## TiNi2Cu (space group P4/mmm), neutral Ti-on-Ni antisite, 32-atom cell
GGA-PBEsol results
density of states within about 0.4 eV of the Fermi energy: 0.639 states/eV per atom
spin polarisation in the vicinity of the Fermi level: 5.08 %
net μ_spin per cell: 1.897 μ_B
max. atomic spin moment m_s: 0.601 μ_B